Task: estimate the optB88-vdW result for Ca$_{2}$RuCoSn$_{4}$ (space group Pm).
Answer: DOS within ~0.4 eV of E$_{F}$ 0.595 states/eV per atom

Task: estimate the DFT-HSE06 result for LuAlSi (space group Cmcm).
Answer: DOS within ~0.4 eV of E$_{F}$ 0.238 states/eV per atom

Task: estimate the r2SCAN+rVV10 result for Nb substituting for Ca in CaCuO2 (space group P4/mmm) (1 in 8).
Answer: DOS within ~0.4 eV of E$_{F}$ 0.192 states/eV per atom

Task: estimate the DFT-HSE06 result for Pt$_{4}$Cu$_{3}$Sn (space group I4/mmm).
Answer: DOS within ~0.4 eV of E$_{F}$ 0.256 states/eV per atom

Q: What does AM05 give for Ag$_{5}$Cu (space group Amm2)?
A: The DOS within ~0.4 eV of E$_{F}$ is 0.282 states/eV per atom.

Q: What does optB86b-vdW give for Ba$_{3}$Pb$_{5}$ (space group Cmcm)?
A: The DOS within ~0.4 eV of E$_{F}$ is 0.508 states/eV per atom.

Q: What does vdW-DF2 give for W substituting for Sc (next to 2 As and 3 S) in Sc8As4S3 (space group C2/m) (1 in 16)?
A: The DOS within ~0.4 eV of E$_{F}$ is 0.477 states/eV per atom.

Q: What does MS0 give for LaPd8In2 (space group P-1)?
A: The DOS within ~0.4 eV of E$_{F}$ is 0.434 states/eV per atom.

Q: What does optB88-vdW give for the point defect $\mathrm{Hf_{Zr}}$ in ZrTi$_{2}$N$_{3}$ (space group P$\bar{3}$m1) (substituted fraction x = 1/8)?
A: The DOS within ~0.4 eV of E$_{F}$ is 0.398 states/eV per atom.

Task: estimate the r2SCAN+SOC result for the neutral point defect $\mathrm{Ga_{La}}$ in LaZr$_{2}$Ga$_{2}$ (space group I4/mmm) (25-atom supercell).
Answer: DOS within ~0.4 eV of E$_{F}$ 1.036 states/eV per atom

Q: What does mBEEF give for Y$_{8}$C$_{3}$NS$_{4}$ (space group R$\bar{3}$m)?
A: The DOS within ~0.4 eV of E$_{F}$ is 0.146 states/eV per atom.

Task: estimate the DFT-r2SCAN result for the point defect $\mathrm{Ni_{Pt}}$ (site 2 of 3) in Ca$_{2}$MgPt$_{4}$Ge$_{3}$ (space group C222) (substituted fraction x = 1/12) (remark: doubtful: the cells may differ in a second way, such as a distortion that only some of them made, so their differences needn't come from the stated change).
Answer: DOS within ~0.4 eV of E$_{F}$ 0.490 states/eV per atom

Task: estimate the DFT-PBEsol result for the point defect $\mathrm{Fe_{Ir}}$ (next to 6 Cu and 6 Ir) in Ir$_{3}$Cu$_{2}$ (space group R$\bar{3}$m) (substituted fraction x = 1/21).
Answer: DOS within ~0.4 eV of E$_{F}$ 0.863 states/eV per atom, electron spin polarization in an energy window around E$_{F}$ -3.30 %, net spin magnetisation per cell 3.444 Bohr magnetons and maximum atom-resolved spin moment 2.674 Bohr magnetons

Task: estimate the DFT-r2SCAN result for a neutral Ba vacancy (14-fold site) in Ba3Au (space group Cmcm) (24-atom cell).
Answer: DOS within ~0.4 eV of E$_{F}$ 1.191 states/eV per atom

Task: estimate the DFT-PBEsol result for the point defect $\mathrm{In_{V}}$ in Nb$_{2}$VO$_{6}$ (space group P4$_{2}$/mnm) (substituted fraction x = 1/4) (remark: not the ground state).
Answer: DOS within ~0.4 eV of E$_{F}$ 0.419 states/eV per atom, electron spin polarization in an energy window around E$_{F}$ 24.60 %, net spin magnetisation per cell 7.737 Bohr magnetons and maximum atom-resolved spin moment 1.540 Bohr magnetons

Q: What does DFT-PBEsol give for ordered Ag$_{2}$CuAl$_{3.5}$In$_{0.5}$ (space group Cm) (two solute atoms far from each other)?
A: The DOS within ~0.4 eV of E$_{F}$ is 0.346 states/eV per atom and the pair interaction energy E$_{int}$ (negative values indicate attraction) is -0.092 eV.